DFT results

r2SCAN+rVV10 gives a (110)-oriented SnNiPtSc surface (No. 216) (slab thickness = 9.0 Å) a calculated Eg of 0.00 eV.
PBEsol gives the point defect Ta(Ti) in Al5NiTi (No. 160) (1-in-4 replacement) a substitution energy of 0.23 eV.
HSE06 predicts that a (001)-oriented Zn4Au2Zr3 surface (No. 12) (slab thickness = 14.0 Å) has an electron work function of 4.19 eV.
r2SCAN predicts that a (100)-oriented ZnCaBaP2 surface (No. 36) (slab thickness = 4.2 Å) has a surface formation energy of 0.75 J/m2.
MS1 predicts that RuMoWV (No. 216) (remark: doubtful: it includes the strain energy of another functional's geometry) has an E_f of -0.11 eV atom⁻¹.
PBEsol predicts that the neutral point defect Sc(i) in ScYO3 (No. 148) (40-atom supercell, referenced to the pure elements) has a defect formation energy of 1.92 eV.
HSE06 predicts that CaSrBa2S4 (No. 10) has an E_f of -2.29 eV atom⁻¹.
PET-OMat-S+D3(BJ) (machine-learned potential) predicts that a (001)-oriented Ba5Sb4 surface (No. 64) (slab thickness = 4.5 Å) has a surface formation energy of 0.54 J/m2.